formula  space group  method  orbital-resolved DOS at EF for Ti 3d (eV⁻¹ per Ti atom)  orbital-resolved DOS at EF for Mo 4d (eV⁻¹ per Mo atom)  orbital-resolved DOS at EF for Zn 3d (eV⁻¹ per Zn atom)
TiMoZn4  F-43m  r2SCAN  0.48  1.26  0.014